Calculated properties

- GaTl2KF6 (space group No. 148): HSE calculated E_gap 5.76 eV
- BaSnS2 (space group C2/c): HSE calculated E_gap 1.78 eV [experimental value: BaSnS2 (monoclinic, P21/c): band gap 2.4 eV]
- Sr2N2H4 (space group No. 44): DD-RSH-CAM with spin-orbit coupling calculated E_gap 4.83 eV
- KN3 (space group No. 12): HSE calculated E_gap 5.30 eV
- Al2ScLiO5 (space group No. 63): r²SCAN calculated E_gap 3.49 eV
- CsLiCl2 (space group P3221): HSE calculated E_gap 6.54 eV
- BiPbCsBr6 (space group No. 4): HSE calculated E_gap 3.81 eV
- Zn3Na2RbAs3 (space group No. 193): HSE calculated E_gap 1.04 eV